Simulation summary

- Al2 Mg2 S2 Se3 (space group #164), -3% uniaxial deformation along [1-100]: rVV10 minimum optical phonon frequency ω_min at the Γ point (imaginary modes negative) 37.45 cm^-1
- Ca2 La1 Ni1 Sr1 (space group #123): PBEsol minimum optical phonon frequency ω_min at the Γ point (imaginary modes negative) 58.15 cm^-1
- Au1 Pt2 Sn1 (space group #123): r2SCAN average volume per atom 17.0 Å³ per atom
- Mg1 Pd2 Sn1 (space group #225): PBEsol+D3(BJ)-ATM formation enthalpy -0.75 eV atom⁻¹